compound	symmetry	case	method	remark	result
ZrN	I4/mmm	N-site C, under -3% of biaxial strain in the (001) plane, 6.25% C	LDA	-	density of states within about 0.4 eV of the Fermi level 0.298 states/eV per atom
PdAuAg<sub>6</sub>	P4/mmm	-	WC	-	density of states within about 0.4 eV of the Fermi level 0.250 states/eV per atom
IrPt<sub>3</sub>Si<sub>4</sub>	Pm	neutral vacancy on the Si sublattice (site 4 of 4), 32-atom cell	r2SCAN	-	density of states within about 0.4 eV of the Fermi level 0.217 states/eV per atom
L21 CrCo<sub>2</sub>Si	-	-	LDA	-	density of states within about 0.4 eV of the Fermi level 0.885 states/eV per atom; spin polarisation near the Fermi level 46.05 %; largest spin moment on one atom 1.967 μB
Nb<sub>2</sub>CAs MAX phase	-	As-site Ge, 1 in 8	r2SCAN	-	density of states within about 0.4 eV of the Fermi level 0.331 states/eV per atom
BaSrZrNbO<sub>6</sub>	F-43m	-	optB88-vdW	doubtful	density of states within about 0.4 eV of the Fermi level 0.201 states/eV per atom
Ti<sub>3</sub>MoAl<sub>8</sub>	Amm2	neutral Ti-on-Al antisite (next to 8 Al, 2 Mo and 2 Ti), 36-atom cell	LDA	-	density of states within about 0.4 eV of the Fermi level 0.570 states/eV per atom
Fe<sub>4</sub>Pt<sub>4</sub>NiPd<sub>3</sub>	P1	-	PBEsol	-	density of states within about 0.4 eV of the Fermi level 0.908 states/eV per atom; spin polarisation near the Fermi level -48.71 %; largest spin moment on one atom 3.064 μB
NiAs-type ScTe	-	under +1% of biaxial strain in the (0001) plane	PBE	-	density of states within about 0.4 eV of the Fermi level 0.804 states/eV per atom
PtPdNi2Ge4	Pm	-	BLYP	-	density of states within about 0.4 eV of the Fermi level 0.381 states/eV per atom
A15 Ti<sub>3</sub>Ir	-	Ir-site Cd, 25% Cd	PBE	-	density of states within about 0.4 eV of the Fermi level 1.293 states/eV per atom
δ-AuSn	-	Sn-site Bi, 1 in 16	PBEsol	doubtful	density of states within about 0.4 eV of the Fermi level 0.334 states/eV per atom
GeSi<sub>4</sub>C	P3m1	Ge-site In, under -2% of biaxial strain in the (0001) plane (on the ordered crystal's own axes), 1 in 4	PBE	-	density of states within about 0.4 eV of the Fermi level 0.195 states/eV per atom
TiWTaC3	I4mm	-	PBE+rVV10L	-	density of states within about 0.4 eV of the Fermi level 0.328 states/eV per atom
LiPdGa<sub>2</sub>	Fm-3m	Ga-site Ge, 1 in 16	AM05	-	density of states within about 0.4 eV of the Fermi level 0.266 states/eV per atom
ordered PtS<sub>0.5</sub>Se<sub>1.5</sub>	P-3m1	-	PBE	-	density of states within about 0.4 eV of the Fermi level 0.236 states/eV per atom
ZrTe2	P-3m1	under -0.75% of biaxial strain in the (0001) plane	LDA	-	density of states within about 0.4 eV of the Fermi level 0.345 states/eV per atom
C14 Laves phase ZrRu<sub>2</sub>	-	-	PBEsol	-	density of states within about 0.4 eV of the Fermi level 1.006 states/eV per atom
SrIr<sub>2</sub>	Fd-3m	Ir-site Ag, 1 in 16	PBEsol	-	density of states within about 0.4 eV of the Fermi level 0.844 states/eV per atom
Ba2SbTaO6	P4/mmm	-	PBEsol	-	density of states within about 0.4 eV of the Fermi level 0.122 states/eV per atom
α-YAl<sub>3</sub>	-	Al-site Zn, 1 in 18	r2SCAN	-	density of states within about 0.4 eV of the Fermi level 0.340 states/eV per atom
SrAl<sub>4</sub>	I4/mmm	-	PW91	-	density of states within about 0.4 eV of the Fermi level 0.287 states/eV per atom
ordered Ba<sub>0.5</sub>Ca<sub>0.5</sub>NbO<sub>3</sub>	P4mm	-	PBE	-	density of states within about 0.4 eV of the Fermi level 0.276 states/eV per atom
NbMoS<sub>4</sub>	P-6m2	-	optB88-vdW	-	density of states within about 0.4 eV of the Fermi level 0.365 states/eV per atom